r2SCAN+rVV10 predicts that the hexagonal MoS$_{2}$ (0001)/cubic ZnTe (110) interface, fit 3 has an ideal work of separation of 0.213 J m⁻², a closest atomic contact across the interface of 3.47 Å and an interface dipole potential step ΔV of 0.127 eV.

r2SCAN+rVV10 predicts that the tetragonal Sn (101)/orthorhombic V$_{6}$Si$_{5}$ (011) interface has an ideal work of separation of 2.07 J m⁻², a closest atomic contact across the interface of 2.66 Å and a ΔΦ (film relative to the substrate) of 0.161 eV.

r2SCAN+rVV10 predicts that the rhombohedral RbSmS$_{2}$ (0001)/orthorhombic MgTe$_{2}$O$_{5}$ (010) interface has an ideal work of separation of 0.205 J m⁻², a closest atomic contact across the interface of 2.89 Å and an interface dipole potential step ΔV of -1.56 eV.

r2SCAN+rVV10 predicts that the α-Al (100)/orthorhombic RuB$_{2}$ (001) interface, fit 4 has an ideal work of separation of 3.96 J m⁻², a closest atomic contact across the interface of 2.15 Å and a ΔΦ (film relative to the substrate) of 0.791 eV.

r2SCAN+rVV10 gives the face-centered cubic Pt (111)/trigonal Ag$_{2}$BaS$_{2}$ (0001) interface (remark: this method failed a lab check: work of separation) an ideal work of separation of 1.56 J m⁻².

r2SCAN+rVV10 gives the rhombohedral KDyS$_{2}$ (10$\bar{1}$4)/cubic PbSe (110) interface an ideal work of separation of 0.479 J m⁻², a closest atomic contact across the interface of 2.97 Å and an interface dipole potential step ΔV of -0.541 eV.

r2SCAN+rVV10 predicts that the tetragonal Nb$_{5}$Se$_{4}$ (110)/orthorhombic InSbS$_{3}$ (001) interface (remark: this method failed a lab check: work of separation) has an ideal work of separation of 0.446 J m⁻².

r2SCAN+rVV10 gives the rhombohedral Y$_{2}$C (0001)/trigonal Sb$_{2}$Te (0001) interface an ideal work of separation of 2.19 J m⁻², a closest atomic contact across the interface of 2.98 Å and a ΔΦ (film relative to the substrate) of -0.364 eV.